Calculated properties

1. defect in Si with 1 extra In and 2 extra Si (q = +2, structure 867067): PBEsol ΔE vs. initial structure -1.36 eV